Calculated properties

Within r²SCAN on r²SCAN+rVV10 geometries, an I atom (bonded to Si, and to Al of the surface) of intact adsorbed SiH2I2 on bare (0001) surface of α-Al₂O₃ (adsorbed at a surface density of 0.73 × 10¹⁴ per cm²) (remark: at best metastable, as a reacted form is lower) is found to have a ground-state partial charge on I from Bader analysis of -0.52 e, a final-state Bader charge of I, including the core-hole charge of 0.10 e and a change in adsorbate Bader electron population from the ground state to the core-hole state (overestimates electron transfer) of 0.20.